| Crystal | Symmetry | Functional | Remark | Result |
|---|---|---|---|---|
| RbSrBi | P4/nmm | HSE06 | - | theoretical band gap 1.26 eV |
| monoclinic ScHf6TaGe16 | C2, no. 5 | PBEsol | - | shear modulus 75 GPa; Young's modulus 188 GPa |
| Cu2PdO4 | C2/m | r2SCAN | the magnetic order is undecided | net moment 0.05 μB per atom |
| orthorhombic Ca8PbCu7F32 | Cmmm, no. 65 | r2SCAN+U, quasi-harmonic to first order | - | mean linear thermal expansion at 300 K by r2SCAN+U 16.2 10⁻⁶/K; mean linear thermal expansion from 300 to 1000 K by r2SCAN+U 17.7 10⁻⁶/K; mean Grüneisen parameter at 300 K by r2SCAN+U 1.31; thermal pressure coefficient at 300 K by r2SCAN+U 3.60 MPa/K |
| trigonal Mg2As2O7 | P-3, no. 147 | r2SCAN | - | theoretical band gap 2.02 eV |
| orthorhombic LiSrBiMoO6 | Pna21, no. 33 | r2SCAN | - | volume 16.4 Å³ per atom |
| orthorhombic CsSr2Au3 | Cmcm, no. 63 | r2SCAN | - | net moment 0.00 μB per atom |
| monoclinic La2MgTiO6 | P21/c, no. 14 | HSE06 | - | net moment 0.00 μB per atom |
| MgSnSe3 | Fddd | r2SCAN+rVV10 | - | volume 24.6 Å³ per atom |
| hexagonal HfTaMn4 (10-11) | P-6m2, no. 187 | r2SCAN | - | surface energy 2.43 J/m² |
| orthorhombic HgZn17PdTe18 | Pmn21, no. 31 | HSE06 | - | theoretical band gap with spin-orbit coupling 1.26 eV |
| tetragonal Li2Pt2B | P4/mbm, no. 127 | r2SCAN | - | energy of formation -0.64 eV per atom |
| Pd5Tl3 | Pmma | r2SCAN | - | energy of formation -0.25 eV per atom |
| hexagonal Rb2Si4O9 | P63/m, no. 176 | G0W0 with the Bethe-Salpeter equation (from r2SCAN) | estimated for the indirect exciton, with the direct one at 7.85 eV | theoretical optical gap by G0W0 and the Bethe-Salpeter equation 7.47 eV |
| tetragonal CsSnI3 | P4/mbm, no. 127 | r2SCAN+rVV10 | - | density 4.58 g/cm³; energy above competing phases 20 meV/atom; cohesive energy 2.77 eV/atom |
| orthorhombic Ba3Si4Se | Pnma, no. 62 | r2SCAN | - | volume 31.6 Å³ per atom |
| Ba3Y2O6 | I4/mmm | r2SCAN | - | bulk modulus 91 GPa |
| Y2Ta3Ge4 | P41212 | r2SCAN | - | density 10.03 g/cm³; energy above competing phases -48 meV/atom; cohesive energy 6.00 eV/atom; states at Fermi level 0.31 per eV per atom |
| monoclinic Hf5Sn7O24 | P2, no. 3 | r2SCAN+rVV10 | - | net moment 0.00 μB per atom |
| orthorhombic ScRhMo2O8 | Immm, no. 71 | r2SCAN+U | - | largest atomic moment 0.56 μB; magnetisation 0.00 T; lead of parallel spins over the best other order -14 meV per magnetic atom |
| orthorhombic Nd2ThAs3 | Immm, no. 71 | r2SCAN+rVV10 | - | energy of formation -1.76 eV per atom |
| rhombohedral MgHfZr4N6 | R-3m, no. 166 | r2SCAN | - | bulk modulus 233 GPa |
| wurtzite BeSe | P63mc, no. 186 | a search for surface states (r2SCAN) | may differ on a face or cut of like energy | theoretical semilocal surface band gap 3.41 eV |
| trigonal Cs2Sc6GeTe8 | P-31m, no. 162 | r2SCAN+rVV10 | - | shear modulus 20 GPa; Young's modulus 51 GPa |